Computed values

At the r2SCAN+rVV10 level, the reaction Si-C + H2S → Si-SH + H-C of one molecule with one Si-C bond in a-SiC:H (42 at.% H, Si40C44H60) (at one 1.9 Å bond picked for a low transition state, with the attacked Si bonded to 4 C, and the leaving C to 4 Si at angles of 84°, 104° and 136° to the bond, before the molecule comes) (remark: the glass is a bond-switching model) shows a q_Bader(attacked Si) of 2.78 e and a leaving C Bader charge of -2.71 e.